{"compound": "Al(C2H5)Cp adsorbed on Al/Ir-terminated IrAl(110)", "method": "rev-vdW-DF2", "shortest bond from adsorbate Al to surface Ir [Å]": 2.54, "shortest bond from adsorbate Al to surface Al [Å]": 2.57, "shortest bond from adsorbate C to surface Ir [Å]": 2.22, "shortest bond from adsorbate C to surface Al [Å]": 2.27, "longest Al-C bond length within the adsorbate [Å]": 2.22, "longest C-C bond length within the adsorbate [Å]": 1.53}